DFT results

LDA gives tetragonal Mn$_{4}$V$_{5}$Ti (101) (space group P4/mmm, no. 123) (11.2 Å film) a work function of 3.78 eV.

HISS gives monoclinic HgCsBrI$_{2}$ (010) (space group P2$_{1}$/m, no. 11) (10.1 Å film) an electron affinity of 3.32 eV.

HSE06 predicts that tetragonal Sn$_{4}$PbS$_{5}$ (100) (space group I4, no. 79) (18.3 Å film) has a mean distance to the nearest neighbour of 2.602 Å, a distance between the film's outermost nuclei of 17.52 Å and a shortest distance between two atoms of 2.548 Å.

r2SCAN predicts that trigonal ZrHf$_{2}$C$_{2}$N (space group P-3m1, no. 164) has a density of states within about 0.4 eV of the Fermi level of 0.150 states/eV per atom.

PBEsol gives tetragonal Cr$_{3}$Ti$_{3}$HfN$_{7}$ (space group I4mm, no. 107) (remark: not the ground state) an elastic constant C13 of 118.4 GPa, an elastic constant C33 of 614.8 GPa, an elastic constant C44 of 123.8 GPa, a largest spin moment on one atom of 2.208 μB and a Poisson's ratio (Hill average) of 0.246.

MACE-MPA-0 (machine-learned potential) gives Ru5Ni3 (space group C2/m) a volume of 12.9 Å³/atom.

r2SCAN predicts that a (11-20) thin film of YbKS$_{2}$ (about 8 Å thick, with Na for the outermost K) (remark: 4f levels left out) has an electron affinity of 2.42 eV.

rVV10 predicts that monoclinic TaZrHfTiSe$_{8}$ (space group P2/m, no. 10) has an energy of formation of -1.08 eV/atom.

r2SCAN predicts that Ge$_\text{Al}$ in monoclinic Al$_{2}$Ca$_{3}$Si$_{2}$ (space group C2/m, no. 12) (1 in 10) has a substitution energy of -0.33 eV.

r2SCAN+rVV10 predicts that tetragonal Co$_{2}$YBGe (100) (space group I4mm, no. 107) (3.7 Å film) has a surface energy of 2.40 J/m2.

AM05 predicts that Ru2Co3Ni5 (space group P3m1) (remark: doubtful: it includes the strain energy of another functional's geometry) has an energy of formation of 0.11 eV/atom.

r2SCAN gives the (11-20) surface of TiVC (space group R3m) (7.5 Å film) a density of states within about 0.2 eV of the Fermi level of 0.855 states/eV per atom.

rVV10 gives an atomically thin sheet of monoclinic BiSb$_{2}$GaTe$_{6}$ (space group Cm, no. 8) (2 layers) an electron affinity of 4.67 eV.

r2SCAN predicts that Rh$_\text{Ga}$ in chalcopyrite copper gallium sulfide (1 in 8) (remark: doubtful: two programs disagree under PBEsol) has a mean distance from the doped site to its 4 nearest neighbours of 2.287 Å.

r2SCAN+rVV10 predicts that neutral O$_\text{i}$ in tetragonal PdCo$_{3}$ (space group P4/mmm, no. 123) (32-atom cell) has a density of states within about 0.4 eV of the Fermi level of 0.773 states/eV per atom, a spin polarisation near the Fermi level of -64.18 %, a net spin moment of the cell of 48.32 μB and a largest spin moment on one atom of 2.073 μB.

PBEsol gives neutral V$_\text{Ni}$ in hexagonal Ni$_{3}$Co$_{4}$ (space group P6$_{3}$/m, no. 176) (28-atom cell) a density of states within about 0.4 eV of the Fermi level of 1.057 states/eV per atom, a spin polarisation near the Fermi level of -62.18 % and a largest spin moment on one atom of 1.728 μB.